Calculated properties

Fe13Si3 in Pm-3m / PBEsol+DMFT at 600 K with a fixed double counting, paramagnetic / Eg (DMFT, paramagnetic) 0.0 eV / highest DMFT-calculated instantaneous local moment along the quantization axis 2.59 μB / maximum persistent local moment μ_loc (one Cartesian component, paramagnetic DMFT) 2.30 μB